Calculated properties

crystal; symmetry; system; theory; remark; result
Al5 Pd1 Y1; P4/mmm; -; vdW-DF3-opt2; -; density of states within about 0.2 eV of the Fermi level 0.317 states/eV per atom
1T-silicon ditelluride; P-3m1; -; HSE06 hybrid DFT; -; "density of states within about 0.2 eV of the Fermi level 0.314 states/eV per atom; mean Fermi velocity 5.581 10⁵ m/s"
Au2 La1 Mg1 Zn2; P-3m1; -; r2SCAN meta-GGA; -; density of states within about 0.2 eV of the Fermi level 0.563 states/eV per atom
Ca2 Mg1 Si3; R-3m; -; vdW-DF3-opt1; -; density of states within about 0.2 eV of the Fermi level 0.313 states/eV per atom
Ta3Ru; Fm-3m; -; DFT-LDA; -; "density of states within about 0.2 eV of the Fermi level 0.547 states/eV per atom; mean Fermi velocity 5.515 10⁵ m/s"
Ca2 Mn1 O3; Immm; on the lattice of Ca2CuO3; r²SCAN+rVV10; -; "density of states within about 0.2 eV of the Fermi level 0.127 states/eV per atom; spin polarisation near the Fermi level -3.78 %; largest spin moment on one atom 3.073 μB"
Al2 Cu1 Ni4 Zn1; Cmmm; -; N12; -; density of states within about 0.2 eV of the Fermi level 0.379 states/eV per atom
AgPtCu4; F-43m; -; DFT (PBEsol); -; "density of states within about 0.2 eV of the Fermi level 0.397 states/eV per atom; shear modulus (Hill average) 59.19 GPa; Young's modulus (Hill average) 159.5 GPa; elastic constant C11 236.2 GPa; elastic constant C12 143.0 GPa; elastic constant C44 69.46 GPa"
InGeSb; P63mc; -; r2SCAN meta-GGA; -; density of states within about 0.2 eV of the Fermi level 0.399 states/eV per atom
N3 Sc2 Sn1; Immm; -; AM05; -; density of states within about 0.2 eV of the Fermi level 0.252 states/eV per atom
Pd4 V1 W1; P4/mmm; -; DFT-LDA; -; density of states within about 0.2 eV of the Fermi level 0.892 states/eV per atom
Hf1 In1 Mg2 Rh4; P4/mmm; -; rVV10; doubtful: the average over energy may be far from the value at the Fermi level itself, and can even change the other way; density of states within about 0.2 eV of the Fermi level 0.228 states/eV per atom
Al1 Cu1 Hf2; Amm2; -; rev-vdW-DF2; -; "density of states within about 0.2 eV of the Fermi level 1.047 states/eV per atom; mean Fermi velocity 2.702 10⁵ m/s"
Se1 Te1 Ti1; P3m1; -; HSE06 hybrid DFT; -; "density of states within about 0.2 eV of the Fermi level 0.258 states/eV per atom; mean Fermi velocity 3.705 10⁵ m/s"
TaNbC; P31m; -; vdW-DF-cx; -; density of states within about 0.2 eV of the Fermi level 0.392 states/eV per atom
Sb1 Sc2 Te1; R-3m; -; SCAN+rVV10; -; "density of states within about 0.2 eV of the Fermi level 0.501 states/eV per atom; mean Fermi velocity 5.035 10⁵ m/s"
Zr3Ti3Te4; Amm2; +2% uniaxial strain along [100]; r²SCAN+D3(BJ); doubtful; density of states within about 0.2 eV of the Fermi level 0.469 states/eV per atom
Ge1 Nb2; P-62m; -; r2SCAN meta-GGA; -; density of states within about 0.2 eV of the Fermi level 0.916 states/eV per atom
Bi2 Ga4 Ge1 Se1; I-42m; -; DFT-LDA; -; density of states within about 0.2 eV of the Fermi level 0.062 states/eV per atom
Ba2IrZnN; P4/mmm; -2% uniaxial strain along [110]; rev-vdW-DF2; -; "density of states within about 0.2 eV of the Fermi level 0.481 states/eV per atom; energy relative to the unstrained cell 0.934 meV/atom; uniaxial stress, positive in tension -0.601 GPa"
WPt; Amm2; -; HSE06 hybrid DFT; -; "density of states within about 0.2 eV of the Fermi level 0.381 states/eV per atom; shear modulus (Hill average) 151.5 GPa; Young's modulus (Hill average) 393.2 GPa; Poisson's ratio (Hill average) 0.298; longitudinal speed of sound in a polycrystal 5.043 km/s; transverse speed of sound in a polycrystal 2.706 km/s"
Al1 Ni3 Zn3; R-3m; -; rev-vdW-DF2; doubtful; density of states within about 0.2 eV of the Fermi level 0.360 states/eV per atom
Sc2 Se1 Sn1; R-3m; -; DFT-LDA; -; "density of states within about 0.2 eV of the Fermi level 0.703 states/eV per atom; mean Fermi velocity 2.748 10⁵ m/s; shear modulus (Hill average) 19.49 GPa; Young's modulus (Hill average) 54.23 GPa; elastic constant C11 99.12 GPa; elastic constant C12 61.85 GPa"
ScZr2Al; I4/mmm; -; r²SCAN+SOC; -; "density of states within about 0.2 eV of the Fermi level 1.083 states/eV per atom; mean Fermi velocity 3.324 10⁵ m/s"
V4Mo; R-3m; at 12 GPa; TM; -; density of states within about 0.2 eV of the Fermi level 1.333 states/eV per atom
PtAu3; Pmm2; -; r2SCAN meta-GGA; -; "density of states within about 0.2 eV of the Fermi level 0.390 states/eV per atom; mean Fermi velocity 8.157 10⁵ m/s; Drude plasma energy (mean over directions) 6.733 eV; resistivity times mean free path, ρλ (mean over directions) 9.907 10⁻¹⁶ Ω m²"
Al3 Co1 Ge2 Sc3; P-62m; +1% biaxial strain in the (10-10) plane; DFT-LDA; -; "density of states within about 0.2 eV of the Fermi level 0.322 states/eV per atom; energy relative to the unstrained cell 2.541 meV/atom; mean in-plane stress, positive in tension 2.447 GPa"
Ge3 Pb1 Si6; Imm2; -; DFT-LDA; -; density of states within about 0.2 eV of the Fermi level 0.098 states/eV per atom
Fe1 Ga2 Si1; P6_3/mmc; -3.6% biaxial strain in the (0001) plane; r²SCAN+rVV10+SOC; -; "density of states within about 0.2 eV of the Fermi level 0.384 states/eV per atom; energy relative to the unstrained cell 47.49 meV/atom; mean in-plane stress, positive in tension -17.03 GPa"
Hg1 P2; C2/m; -; HSE06 hybrid DFT; -; "density of states within about 0.2 eV of the Fermi level 0.277 states/eV per atom; mean Fermi velocity 9.839 10⁵ m/s"
SrMg2CuGa; I4mm; -; SOGGA11; -; density of states within about 0.2 eV of the Fermi level 0.671 states/eV per atom
Al1 Ni2 W1; P4/mmm; -; DFT (PBEsol); -; "density of states within about 0.2 eV of the Fermi level 0.882 states/eV per atom; mean Fermi velocity 3.559 10⁵ m/s; shear modulus (Hill average) 95.32 GPa; Young's modulus (Hill average) 250.2 GPa; elastic constant C11 343.6 GPa; elastic constant C12 146.9 GPa"